First-principles data

Within MS-PBEl, VSn2S6 [C2/m] (remark: doubtful: it includes the strain energy of another functional's geometry) is found to have a formation enthalpy of -0.44 eV atom⁻¹.